Calculated properties

We ran hybrid DFT (HSE06) on a Ga dangling bond (backed by three N) near the interface of SiO2 on the polar faces of GaN (0.7 Å into the GaN from interface 1, the Ga face, (0001), of GaN against SiO2, total charge 0, reaction: among the atoms of Ga-H + HF, a step that breaks Ga-H and F-H and forms Ga-F, Ga-H and H-H) (remark: one path at one site in one model; an end point may not be fully relaxed; the path dips below its end; not checked against measurements) and found that its energy of the final state with respect to the neutral passivated site alone and a free HF molecule is -0.38 eV.